Calculated properties

crystal; symmetry; method; remark; highest optical phonon frequency at Γ [1/cm]
In3Al2BN6; P31m; PET-OMat-S (machine-learned potential); without LO-TO splitting; 898
ordered Ga0.5Al0.5Bi; P3m1; PBE; without LO-TO splitting; 267